First-principles data

We ran PBEsol on HSE06 geometries on Feᵢ in gallium nitride (GaN) (charge +3, spin 5/2, about C3v symmetry, nucleus: Ga with 4 N at 1.88 to 2.06 Å and 1 Fe at 2.54 Å, 2.54 Å from the atom with the most spin, mean of 3 alike) (remark: the isotropic part lacks core polarization) and found that its isotropic hyperfine parameter a(⁶⁹Ga) is -3.33 MHz and its b(⁶⁹Ga) (axial hf term, A∥ = a + 2b) is -0.76 MHz.